C15 ZrFe2, neutral Fe vacancy, 24-atom cell; r2SCAN meta-GGA; average outward movement of the atoms coordinating the defect site: -0.018 angstrom; largest atomic shift in the host crystal: 0.021 angstrom
Pb3CdS4 [Imm2, #44], (100)-oriented surface, 4.1 Å film; r2SCAN meta-GGA; electron affinity (EA): 2.73 eV
BeBr2 [Ibam], Se substituting for Br, 12.5% Se; rev-vdW-DF2; total magnetization of the cell: 1 Bohr magnetons; largest single-site spin moment (m_max): 0.464 Bohr magnetons
RhPtAl2 [Cmmm, #65]; DFT (PBEsol); electronic density of states near the Fermi level (within about 0.4 eV): 0.317 states/eV per atom
Ir2ZnAl [P4/mmm, #123]; DFT (PBEsol); average volume per atom: 13.4 Å³ per atom
Ca2BN [C2/m, #12], neutral Ca vacancy (3-fold site), 24-atom cell; AM05; electronic density of states near the Fermi level (within about 0.4 eV): 0.341 states/eV per atom
Ca3N2 [C2/m, #12], (100)-oriented surface, 19.4 Å film; HSE06 hybrid DFT; calculated band gap: 1.22 eV [measured: bulk Ca3N2 (α, anti-bixbyite, Ia-3): band gap 1.55 eV]
CaMg3F8 [Immm, #71]; HSE06 hybrid DFT; average volume per atom: 12.2 Å³ per atom